| Formula | Space group | System | Method | Result | observed |
|---|---|---|---|---|---|
| Hf$_{4}$GeAlC$_{2}$ | #187 | - | PBE | crystallographic density D$_{x}$ 10.64 g/cm^3; mean nearest-neighbor separation 2.438 angstrom; unit cell dimension a 3.287 angstrom; unit cell dimension c 13.97 angstrom; average Hf-site bond length (3 nearest neighbors) 2.271 angstrom | - |
| SrHfO3 | P4mm | at 10 GPa | PBEsol | crystallographic density D$_{x}$ 7.881 g/cm^3; mean nearest-neighbor separation 2.189 angstrom; d$_{min}$(Hf–any atom) 2.022 angstrom | SrHfO3 (orthorhombic perovskite, Pnma) at ambient pressure: density = 7.6 g/cm³ |